Formula, Space group, Theory, Electron density of states mass [m_e], Effective density of conduction states at 300 K [per cm³], Distance to the next conduction band of its spin [eV], Hole mass [m_e], Hole density of states mass [m_e], Effective density of valence states at 300 K [per cm³]
CsFeI3, C2/c, r2SCAN+U+rVV10, 4.6, 2.5e+20, 0.00, 1.8, 2.8, 1.2e+20